Computed values

With r²SCAN, we obtain for monoclinic Bi2GeO5 (C2/c) a hole mass (at 8° from the normal to the ab plane) of 4.3 m_e, a hole mass (along b) of 8.5 m_e and a hole mass (at 8° from a) of 10 m_e. With r²SCAN, we obtain for AgSnGe2Se4 (Fmm2) a mean Bader charge (Ag) of 0.39 e, a mean Bader charge (Sn) of 1.07 e, a mean Bader charge (Ge) of 0.71 e and a mean Bader charge (Se) of -0.72 e. Calculations on tetragonal Ca5Cu2Ga (I4/mcm) with r²SCAN yield a quadrupole coupling size (Ga) of 4.44 MHz and a highest NQR line (Ga) of 2.22 MHz. Calculations on Sc4PdCuGa2 (R-3m) with r²SCAN yield an electrons per atom (filled shells, Ga 4s) of 1.3, a band centre from the Fermi level (filled shells, Ga 4s) of -6.58 eV, an electrons per atom (filled shells, Ga 4p) of 2.9 and a band centre from the Fermi level (filled shells, Ga 4p) of -2.23 eV. Calculations on orthorhombic SrCo2In5 (Immm) with r²SCAN yield a quadrupole coupling size (Co) of 30.5 MHz and a highest NQR line (Co) of 6.16 MHz. Calculations on Ba11Ta6S26 (P1) with r2SCAN+rVV10 yield a formation energy of -1.87 eV per atom. Calculations on tetragonal IrPdIn2 (P4/mmm) with r²SCAN yield an interband ε2 (3 eV) of 11 and an interband ε2 (5 eV) of 9.9. Calculations on NaCl-type holmium polonide with r2SCAN+rVV10 yield a reflectance (450 nm) of 21 %, a reflectance (550 nm) of 21 %, a reflectance (633 nm) of 40 % and a reflectance (650 nm) of 43 %. Calculations on tetragonal Ca4Bi2Te (I-42d) with HSE06 yield a theoretical band gap of 1.71 eV. Calculations on Cs2AgYI6 (Fm-3m) with r2SCAN+rVV10 shifted to the HSE06 gap yield a refractive index at long wavelengths of 2.02, an electronic permittivity of 4.09, a refractive index at 589 nm of 2.11, a Abbe number of 15, an onset of direct absorption at 1 per μm of 3.91 eV and a theoretical onset above band gap of 0.23 eV. Calculations on monoclinic Sr4AlNbO8 (P2_1/c) with r²SCAN yield a hole mass (along a) of 8.4 m_e and a hole mass (along b) of 24 m_e. Calculations on orthorhombic Cu6GaSi (Pmm2) with r²SCAN yield a plasma frequency of 7.12 eV, a rms Fermi velocity of 8.97 ×10⁵ m/s, a resistivity times mean free path of 9.18 ×10⁻¹⁶ Ω m², a lowest plasma frequency of 6.46 eV, a highest plasma frequency of 8.21 eV and a resistivity times mean free path along best axis of 7.36 ×10⁻¹⁶ Ω m².